| crystal | symmetry | case | method | remark | result |
|---|---|---|---|---|---|
| YLuSe2F2 | R-3m | - | PBE | - | softest optical mode frequency at q = 0 (negative if unstable) 41.62 cm⁻¹ |
| C14 Be<sub>2</sub>Mo | - | neutral missing Mo atom, 36-atom cell | r2SCAN | - | DOS near E<sub>F</sub> (about ±0.4 eV) 0.282 states/eV per atom |
| Cr<sub>4</sub>O<sub>4</sub>BrCl<sub>3</sub> | - | ultrathin sheet | HSEsol | - | largest single-site spin moment (m<sub>max</sub>) 2.458 Bohr magnetons |
| FeCo3Si4 | R3 | - | LDA | doubtful | DOS near E<sub>F</sub> (about ±0.4 eV) 0.569 states/eV per atom; electron spin polarization in an energy window around E<sub>F</sub> -16.94 % |
| (1 1 1) fcc Pd surface | - | 13.7 Å film | PBE | - | mean distance to the closest neighbouring atom 2.786 Å; slab thickness between the outermost nuclei 11.40 Å; shortest interatomic distance 2.784 Å |
| (0 0 1) FeCoNi surface | P2/m | 18.2 Å film | PBE | - | mean distance to the closest neighbouring atom 2.439 Å; slab thickness between the outermost nuclei 16.25 Å; shortest interatomic distance 2.411 Å |
| Hf<sub>3</sub>ZrSe<sub>8</sub> | P-3m1 | ultrathin sheet, 2 layers | PBE+D3(BJ) | - | mean distance to the closest neighbouring atom 2.671 Å; out-of-plane distance between the outermost atoms 9.269 Å; average interlayer spacing 6.092 Å |
| Al<sub>5</sub>Ga<sub>3</sub>Te<sub>3</sub>Se<sub>3</sub>S<sub>2</sub> | Pm | - | PBE+D3(BJ) | - | directional harmonic mean hole mass ⟨1/m<sub>h</sub>*⟩⁻¹ 0.305 m0; ΔH<sub>mix</sub> relative to Ga<sub>8</sub>Te<sub>3</sub>Se<sub>3</sub>S<sub>2</sub> (Pm) and Al<sub>8</sub>Te<sub>3</sub>Se<sub>3</sub>S<sub>2</sub> (Pm) -15.79 meV atom⁻¹ |
| L11 PtPd | - | neutral missing Pt atom, 32-atom cell, Pd-rich | PET-OMat-S (machine-learned potential) | - | defect formation energy 1.18 eV |
| Ta3WC2 | P3m1 | - | PBEsol | - | cell length a 3.087 Å; c 9.659 Å |
| SiGe<sub>2</sub>S<sub>6</sub> | C2 | - | PBEsol | - | mean nearest-neighbour (NN) distance of silicon for a coordination number of 4 2.144 Å; mean nearest-neighbour (NN) distance of germanium for a coordination number of 4 2.241 Å |
| CoCu2 | Fm-3m | (311) surface, 8.2 Å film | PBEsol | - | electron spin polarization in an energy window around E<sub>F</sub> -71.44 %; largest single-site spin moment (m<sub>max</sub>) 1.784 Bohr magnetons |
| (1 1 1) Al<sub>3</sub>Ni surface | Pm-3m | 8.9 Å film | PBE | - | vacuum work function 4.13 eV |
| Mg4SnGeSi2N8 | P1 | neutral Mg vacancy (site 2 of 4), 32-atom cell | r2SCAN+rVV10 | - | calculated largest eigenvalue gap in the neighborhood of the Fermi level 2.328 eV; calculated energy of the lowest unoccupied state relative to the highest occupied state 0.000 eV |
| (11-20) MgHgTe<sub>2</sub> surface | R3m | 4.6 Å film | r2SCAN | - | CBM depth below vacuum 3.42 eV |
| Be3Ni | I4/mmm | neutral H interstitial, 36-atom cell | PBEsol | - | DOS near E<sub>F</sub> (about ±0.4 eV) 0.240 states/eV per atom |